Simulation summary

Task: estimate the PBE result for the (11-20) wurtzite ZnSe surface (d_slab = 7.9 Å).
Answer: IP 5.83 eV
When ZnSe (phase not stated) is measured, the ionisation energy is 6.82 eV (photothreshold).

Task: estimate the HSE06@PBE result for an isolated sheet of MgCd2Cl6 (P-31m) (2 monolayers).
Answer: IP 8.88 eV